Simulation summary

ordered Sc₀.₂Al₀.₈N (I4̄m2), -2.25% uniaxial strain along [100] by DFT (r2SCAN) → strain energy Es 5.575 meV/atom, uniaxial tensile stress (negative in compression) -7.029 GPa
Al₂GaPAs₂ (I4̄m2), +1.2% biaxial strain in the (001) plane by DFT (r2SCAN) → strain energy Es 2.421 meV/atom, average in-plane stress (σxx + σyy)/2 (tensile > 0) 1.485 GPa
α-SnSe (Pnma), +1.6% uniaxial strain along [100] by r2SCAN+rVV10 → strain energy Es 0.933 meV/atom, uniaxial tensile stress (negative in compression) 0.677 GPa
In₂CuAgTe₄ (I4̄2m), +1% biaxial strain in the (001) plane by N12 → strain energy Es 0.855 meV/atom, average in-plane stress (σxx + σyy)/2 (tensile > 0) 0.486 GPa
ordered Cd₀.₅Zn₀.₅S₀.₅Se₀.₅ (R3m), -4.5% uniaxial strain along [0001], other dimensions held by Stillinger-Weber (force field) → strain energy Es 19.32 meV/atom, uniaxial tensile stress (negative in compression) -5.920 GPa
B2 AlPd, -1.2% biaxial strain in the (001) plane by HISS (remark: doubtful: the k-mesh, or the interpolation on it, may be too coarse) → strain energy Es 1.650 meV/atom, average in-plane stress (σxx + σyy)/2 (tensile > 0) -1.501 GPa
NbSc₂LiO₆ (R3), +3% biaxial strain in the (0001) plane by DFT (LDA) → strain energy Es 19.34 meV/atom, average in-plane stress (σxx + σyy)/2 (tensile > 0) 9.095 GPa
LuNaS₂ (R3̄m), +3% biaxial strain in the (0001) plane by rev-vdW-DF2 → strain energy Es 13.66 meV/atom, average in-plane stress (σxx + σyy)/2 (tensile > 0) 3.573 GPa
Si₃Ge₂Sn (I4̄m2), +1.2% uniaxial strain along [001] by OFR2 → strain energy Es 0.712 meV/atom, uniaxial tensile stress (negative in compression) 1.107 GPa
Ba2Rh2Zn (R-3m), -2.4% biaxial strain in the (0001) plane, other dimensions held by DFT (r2SCAN) (remark: doubtful: two programs disagree under PBEsol) → strain energy Es 17.31 meV/atom
pyrite-type MgO₂, -3% biaxial strain in the (001) plane by AM05 → strain energy Es 16.00 meV/atom, average in-plane stress (σxx + σyy)/2 (tensile > 0) -9.321 GPa
LiAgNaSb (P6₃mc), -1% biaxial strain in the (0001) plane by PET-OMat-S (machine-learned potential) → strain energy Es 1.137 meV/atom, average in-plane stress (σxx + σyy)/2 (tensile > 0) -0.823 GPa